Simulation summary

1. CdTe (Pmmn): r²SCAN+rVV10 energy above the convex hull 87 meV/atom, cohesive energy of the solid 2.35 eV/atom, ρ 5.81 g/cm^3, ΔHf (incl. SOC) -0.422 eV/atom [expt.: CdTe (F-43m): cohesive energy 94.6 kcal/mol (atomization energy per formula unit), density 5.9 g/cm³ (298 K); CdTe (ZnS type, F-43m): formation enthalpy -24.33 kcal/mol, or -0.5275 eV/atom (298 K)]